Within PBE+U, CaCuTiO4 (I4mm) (on the lattice of SrCuTiO4) is found to have a D(E) averaged from about 0.2 eV below to about 0.2 eV above E_F of 0.115 states/eV per atom.
A sheet of WAsBr (-1% in-plane biaxial strain) was studied in rev-vdW-DF2, where its D(E) averaged from about 0.2 eV below to about 0.2 eV above E_F equals 0.259 states/eV per atom, its E_strained − E_unstrained equals 2.113 meV per atom and its average in-plane stress (tensile positive) equals -1.171 N/m.
Within DFT (PBEsol), Pt6GeSi2 (P31m) (+0.75% biaxial strain parallel to (0001)) (remark: doubtful: the cell's symmetry or starting geometry may have kept it from a lower structure) is found to have a D(E) averaged from about 0.2 eV below to about 0.2 eV above E_F of 0.182 states/eV per atom, an E_strained − E_unstrained of 0.507 meV per atom and an average in-plane stress (tensile positive) of 1.090 GPa.
HfTi2Cr2N5 (R3m) was studied in DFT-LDA, where its D(E) averaged from about 0.2 eV below to about 0.2 eV above E_F equals 0.410 states/eV per atom, its spin polarization ratio near the Fermi energy equals -5.82 % and its max. atomic spin moment m_s equals 1.865 μB.
Within SCAN, HfWO4 (P4/mmm) (ε = +1.5% along [001], all other strain components zero) is found to have a D(E) averaged from about 0.2 eV below to about 0.2 eV above E_F of 0.713 states/eV per atom.
GaBiO2Te (I4mm) (in the ScBiO2Te lattice) was studied in DFT (PBE), where its D(E) averaged from about 0.2 eV below to about 0.2 eV above E_F equals 0.261 states/eV per atom.
NbSnS4 (P-3m1) was studied in DFT-LDA, where its D(E) averaged from about 0.2 eV below to about 0.2 eV above E_F equals 0.355 states/eV per atom.
Within DFT (PBE), NiPdSi2 (Pmn21) (on the lattice of PtPdSi2) is found to have a D(E) averaged from about 0.2 eV below to about 0.2 eV above E_F of 0.297 states/eV per atom.
Ta4Ti2N3 (C2/m) was studied in LDA (VWN), where its D(E) averaged from about 0.2 eV below to about 0.2 eV above E_F equals 0.319 states/eV per atom.
Co3Cu3Sn2 (Pmm2) (-2.25% strain applied along the [010] axis) was studied in DFT (PBEsol), where its D(E) averaged from about 0.2 eV below to about 0.2 eV above E_F equals 0.933 states/eV per atom, its spin polarization ratio near the Fermi energy equals -45.29 %, its max. atomic spin moment m_s equals 0.924 μB, its E_strained − E_unstrained equals 3.564 meV per atom and its uniaxial stress (+ tensile, − compressive) equals -3.617 GPa.
Within WC, CoNiSi2 (Pmm2) is found to have a D(E) averaged from about 0.2 eV below to about 0.2 eV above E_F of 0.382 states/eV per atom, a mean magnitude of the group velocity on the Fermi surface of 3.840 10⁵ m/s, a spin polarization ratio near the Fermi energy of -23.65 % and a max. atomic spin moment m_s of 0.306 μB.
Within DFT (PBEsol), RhCo (R-3m) is found to have a D(E) averaged from about 0.2 eV below to about 0.2 eV above E_F of 1.530 states/eV per atom, a mean magnitude of the group velocity on the Fermi surface of 3.595 10⁵ m/s, a spin polarization ratio near the Fermi energy of -16.38 % and a max. atomic spin moment m_s of 1.718 μB.
TiMoS4 (Pm) was studied in DFT-LDA, where its D(E) averaged from about 0.2 eV below to about 0.2 eV above E_F equals 0.586 states/eV per atom.
Within r²SCAN+D3(BJ), NbTi3Si4 (Pmmm) is found to have a D(E) averaged from about 0.2 eV below to about 0.2 eV above E_F of 0.526 states/eV per atom.
MoReS2Se2 (P-6m2) was studied in PBE+D3(BJ), where its D(E) averaged from about 0.2 eV below to about 0.2 eV above E_F equals 0.383 states/eV per atom.
NbW3 (Cmmm) ((001) biaxial strain, ε_∥ = +3%, ε_⊥ = 0) was studied in DFT (PBEsol), where its D(E) averaged from about 0.2 eV below to about 0.2 eV above E_F equals 0.422 states/eV per atom, its E_strained − E_unstrained equals 53.22 meV per atom and its average in-plane stress (tensile positive) equals 16.80 GPa.